We ran r2SCAN+rVV10 on a short-circuited VN(111)/ZrO2(001)/VN(111) capacitor with a polar Pca2_1 film and N-terminated electrodes (8 cation planes thick, rock-salt VN strained to fit the film, abrupt single-domain model, polarization counted from cubic fluorite, at the interface that the polarization points away from) (remark: not checked against measurements; the electrode is strained by up to 5.0%; an electrode reconstructed; the film reconstructed here) and found that its surface density of contacts between the film's O and the electrode's V is 7.5 per nm², its smallest interatomic separation between film-side O and electrode-side V is 1.77 Å, its mean contact distance between the film's oxygen and the electrode's vanadium atoms is 1.91 Å, its surface density of contacts between the film's Zr and the electrode's N is 2.5 per nm², its smallest interatomic separation between film-side Zr and electrode-side N is 2.32 Å and its mean contact distance between the film's zirconium and the electrode's nitrogen atoms is 2.39 Å.
We ran r2SCAN+rVV10 on a short-circuited V(001)/PbTiO3(001)/V(001) capacitor with a tetragonal P4mm film (17 cation planes thick, ending in PbO, bcc V strained to fit the film, abrupt single-domain model, at the interface that the polarization points toward) (remark: not checked against measurements; the electrode is strained by up to 7.9%) and found that its surface density of contacts between the film's O and the electrode's V is 6.6 per nm², its smallest interatomic separation between film-side O and electrode-side V is 1.98 Å, its mean contact distance between the film's oxygen and the electrode's vanadium atoms is 1.98 Å, its surface density of contacts between the film's Pb and the electrode's V is 33.2 per nm², its smallest interatomic separation between film-side Pb and electrode-side V is 2.66 Å and its mean contact distance between the film's lead and the electrode's vanadium atoms is 3.19 Å.
We ran r2SCAN+rVV10 on a (001)-oriented polar orthorhombic Hf0.5Zr0.5O2 film (space group Pca2_1) between two short-circuited VN(110) electrodes (8 cation planes thick, ordered alloy, rock-salt VN strained to fit the film, single domain, polarization counted from cubic fluorite, at the interface that the polarization points away from) (remark: not checked against measurements; the electrode is strained by up to 6.4%; an electrode reconstructed; an interface reacted; the film reconstructed here) and found that its surface density of contacts between the film's O and the electrode's V is 16.4 per nm², its smallest interatomic separation between film-side O and electrode-side V is 1.92 Å, its mean contact distance between the film's oxygen and the electrode's vanadium atoms is 2.07 Å, its surface density of contacts between the film's Zr and the electrode's N is 5.0 per nm², its smallest interatomic separation between film-side Zr and electrode-side N is 1.95 Å and its mean contact distance between the film's zirconium and the electrode's nitrogen atoms is 2.31 Å.
We ran r2SCAN+rVV10 on a short-circuited VN(111)/HfO2(111)/VN(111) capacitor with a ferroelectric Pca2_1 film and N-terminated electrodes (6 cation planes thick, rock-salt VN strained to fit the film, abrupt single-domain model, polarization counted from cubic fluorite, at the interface that the polarization points away from) (remark: not checked against measurements; the electrode is strained by up to 7.3%; an electrode reconstructed) and found that its surface density of contacts between the film's O and the electrode's V is 4.5 per nm², its smallest interatomic separation between film-side O and electrode-side V is 1.84 Å, its mean contact distance between the film's oxygen and the electrode's vanadium atoms is 1.94 Å, its surface density of contacts between the film's Hf and the electrode's N is 2.2 per nm², its smallest interatomic separation between film-side Hf and electrode-side N is 2.82 Å and its mean contact distance between the film's hafnium and the electrode's nitrogen atoms is 2.82 Å.